Calculated properties

| crystal | symmetry | theory | remark | result |
|---|---|---|---|---|
| C12H22N2O2S2 | #2 | r2SCAN+rVV10 | - | electron occupation of the 2p subshell per nitrogen atom 3.2; occupied N 2p band center relative to the valence band maximum -5.06 eV; electron occupation of the 3p subshell per sulfur atom 4.0; occupied S 3p band center relative to the valence band maximum -2.14 eV |
| NiCr3(PO4)4 | #6 | r2SCAN+U | - | net spin moment 0.00 μB/atom |
| HfZrAu2 | #99 | r2SCAN | metallic, and in good metals electrons carry most of the heat | carrier thermal conductivity at 300 K according to the Wiedemann–Franz law 43 W m⁻¹ K⁻¹; ratio of bulk to shear moduli (K/G) 2.26; speed of longitudinal sound waves 4.04 km s⁻¹; transverse elastic wave velocity vt 2.13 km s⁻¹; average sound speed v_avg 2.38 km s⁻¹; ΘD 263 K; minimum lattice contribution to the thermal conductivity 0.64 W m⁻¹ K⁻¹ |
| Zr2WIn | P4/mmm | r2SCAN | - | electron occupation of the 5p subshell per indium atom 2.4; occupied In 5p band centre relative to EF -2.39 eV |